DFT results

amorphous indium gallium zinc oxide with an atomic ratio of In:Ga:Zn = 5:1:6, In atom (neighbours O at 2.07, 2.07, 2.08 and 2.15 Å; nearest metal In at 3.11 Å; 2.02 Å from the defect) at an O vacancy (charge +1; the missing O was bonded to 2 In and 2 Zn; nearest metals Zn at 2.0 Å, In at 2.0 Å, In at 2.1 Å, Zn at 2.2 Å and Zn at 3.1 Å) by r2SCAN (remark: a learned potential made the glass; it may ionize in a larger cell; this form is never the stable one in HSE06) => local s spin magnetization inside the PAW sphere 0.010 electrons, α minus β p-electron population in the atom's PAW sphere 0.007 electrons, d contribution to the atomic spin moment inside the PAW sphere 0.005 electrons
adsorbed NH + adsorbed O → adsorbed OH + adsorbed N over Ni(111) by rev-vdW-DF2 => length of the breaking N-H bond in the transition state 1.32 angstrom, d(H–O) at the transition state for the incipient bond 1.25 angstrom, absolute value of the transition-state imaginary frequency, frozen slab 1647 cm⁻¹, net QTAIM charge on the adsorbate in the transition state -1.35 e, ΔZPE‡ (forward) -0.15 eV
wurtzite GaN (P63mc), B on Ga's site next to a vacancy of Ga, net spin 2 μB at charge +1 and 3 μB at charge 0 by HSE06 (remark: the same atoms are lower as another defect; may be a broken-symmetry spin state; the spin is unsure) => ε(+1/0) − E_v 0.76 eV, E_c − ε(+1/0) 2.45 eV
bare TiN(100) slab, reaction Mo(C6H6)2 → C12H11Mo* + H* (by C-H scission, on the surface's metal atoms) at a full inhibitor layer of aniline (bound by aniline → C6H6N* + ½ H2; 4.5 per nm²), 1.78 nm² supercell, gas pressure 10 Pa by transition-state theory on r²SCAN+rVV10 (remark: not checked against measurements; a spectator ligand has slipped on or left its metal; a structure isn't fully relaxed; with estimated vibrations) => log10 of the reactive sticking probability at 250 °C -38.0
single Pt atom adsorbed on the pristine β-Mo₂N(001) surface by rev-vdW-DF2 (remark: the same calculation in r2SCAN+rVV10 missed its lab check on metal adatoms) => atomic adsorption energy with respect to the isolated atom (negative means binding) -6.109 eV
amorphous indium-gallium oxide (3:1 In:Ga), O atom (bonded to 2 In and 1 Ga; 3.13 Å from the defect) at interstitial H (charge -1; as H on metal; nearest metals In at 1.8 Å, In at 2.0 Å, Ga at 2.8 Å, In at 3.0 Å and Ga at 3.1 Å) by r2SCAN (remark: not checked against measurements; a learned potential made the glass; usually not the lowest form at this charge; without the cell's charged background, about 0.2 eV higher per unit of positive charge; with the core hole its sign may differ) => O 1s binding energy shift in the initial-state approximation, relative to the O mean in the pristine film 0.15 eV, change in the atom's initial-state O 1s binding energy on introducing the defect -0.15 eV
freestanding AlN thin film with (0001) orientation and 4 cation layers derived from the wurtzite structure (P63mc), 2×2 cell (33 Å²), adsorbed ion pairs at 3 per cell, F⁻ on the positive face, H⁺ on the negative face by HSE06 on r²SCAN+rVV10 geometries (remark: not checked against measurements; sensitive to the arrangement of H; the k-mesh can miss a band edge) => ionization potential of the positively poled surface 9.87 eV, IP (P⁻ surface) 4.85 eV, P+ surface electron affinity 5.82 eV, electron affinity of the negative polar surface 0.79 eV, calculated band-gap energy (counting any surface states) 4.05 eV
hydroxylated monoclinic HfO2(-111), with 2.3 terminal OH and 2.3 bridging OH per nm², surface Hf atom (bonded to 6 O, and to O of the adsorbate; 1.8 Å below the adsorbate-free surface's top heavy atom; one of 2 alike) beside the adsorbed product of the step OH* + CF3COOH → O2CCF3* + H2O, coverage 0.76 per nm² by r²SCAN ΔSCF on r²SCAN+rVV10 geometries (remark: its lab check passed, but had no case like this; its calibration, in a metal, may not carry over; the product may have lower forms; less sure for a transition metal in a compound) => Hf 4f7/2 binding energy (referenced to the vacuum level of the adsorbate-free surface, calibrated to one measured line) 21.45 eV